Simulation summary

A surface Hf atom (bonded to 6 O; 0.9 Å below the adsorbate-free surface's top heavy atom) beside reacted H2S (split into SH (on Hf) and H (on O)) on clean m-HfO2(001) (at a coverage of 0.95/nm²) was studied in r²SCAN ΔSCF on r²SCAN+rVV10 geometries (remark: its lab check passed, but had no case like this; the surface is metastable, as it has a lower form; other products may be lower; less sure for a transition metal in a compound), where its Hf 4f7/2 core-level shift with respect to the substrate line equals 0.05 eV, its Hf 4f7/2 BE shift from the substrate line (initial-state part only) equals -0.15 eV and its Hf 4f7/2 final-state shift vs. the substrate line equals 0.20 eV.

A Hf atom (in C2H8AlHfO3; bonded to 3 O, and to 2 O of the surface) of the adsorbed product of the step Hf-O-H* + AlMe3 → Hf-O-AlMe2* + CH4 (earlier: HfCl4 binds at O-H and loses Cl as HCl, then H2O replaces the grafted group's Cl with OH, releasing HCl (three times)) on α-cristobalite SiO2(101) surface with 4.9 single silanol groups per nm² (at a coverage of 0.61/nm²) was studied in HSE06 ΔSCF on r²SCAN+rVV10 geometries (remark: not checked against measurements; the product may have lower forms; less sure for a transition metal in a compound), where its Hf 4f7/2 CLS relative to Hf coordinated to 4 Cl in an isolated HfCl4 molecule equals -1.33 eV.

Within r²SCAN ΔSCF on r²SCAN+rVV10 geometries, a Hf atom (bonded to 4 I, and to N of the surface) of intact adsorbed HfI4 on β-Si3N4(0001) (6.0 NH2/nm², 6.0 NH/nm²) (at a coverage of 0.67/nm²) (remark: not checked against measurements; less sure, as electrons probably drifted into a level that the hole pulls down; less sure for a transition metal in a compound) is found to have a Hf 4f7/2 CLS relative to Hf coordinated to 4 I in an isolated HfI4 molecule of -2.17 eV and a final-state relaxation contribution to the Hf 4f7/2 chemical shift from hafnium bonded to 4 iodine atoms in the free HfI4 molecule of -0.89 eV.

A Hf atom (in Cl2Hf; bonded to 2 Cl, and to 2 O of the surface) of the adsorbed product of the step O-H* + O-HfCl3* → (O)2HfCl2* + HCl (earlier: HfCl4 binds at O-H and loses Cl as HCl) on amorphous InGaZnO4 with 6.9 OH groups/nm² (at a coverage of 0.86/nm²) was studied in PBEsol ΔSCF on r²SCAN+rVV10 geometries (remark: not checked against measurements; one small patch, and a learned potential made the glass; the surface is metastable, as it has a lower form; the product may have lower forms; less sure for a transition metal in a compound), where its Hf 4f7/2 CLS relative to Hf coordinated to 4 Cl in an isolated HfCl4 molecule equals -3.36 eV.

A Hf atom (in HfI3; bonded to 3 I, and to Cl of the surface) of reacted HfI4 (split into ClHfI3 (with Cl from the slab, with no bond to the surface) and I (on Si)) on Si(100)-(2×1) with two Cl atoms per dimer, one at each end (at a coverage of 0.85/nm²) was studied in r²SCAN ΔSCF on r²SCAN+rVV10 geometries (remark: not checked against measurements; other products may be lower; less sure for a transition metal in a compound), where its Hf 4f7/2 CLS relative to Hf coordinated to 4 I in an isolated HfI4 molecule equals -0.74 eV, its Hf 4f7/2 XPS shift due to initial-state effects, relative to Hf with 4 bonded I neighbors in HfI4 vapor equals 0.06 eV and its final-state relaxation contribution to the Hf 4f7/2 chemical shift from hafnium bonded to 4 iodine atoms in the free HfI4 molecule equals -0.80 eV.

A Hf atom (in C6H16HfN2; bonded to 2 N, and to 3 O of the surface) of the adsorbed product of the step O-H* + O-Hf(NEtMe)3* → (O)2Hf(NEtMe)2* + HNEtMe (earlier: Hf(NEtMe)4 binds at O-H and loses NEtMe as HNEtMe) on hydroxyl-terminated hexagonal La2O3(0001) with a surface OH density of 10.0 nm⁻² (at a coverage of 0.83/nm²) was studied in PBEsol ΔSCF on r²SCAN+rVV10 geometries (remark: not checked against measurements; one of several forms of this termination; the surface is metastable, as it has a lower form; the product may have lower forms; a little less sure, as it converged slowly; less sure for a transition metal in a compound), where its Hf 4f7/2 core-level shift (CLS) referenced to Hf coordinated by 4 N in the free Hf(NEtMe)4 molecule equals -1.66 eV.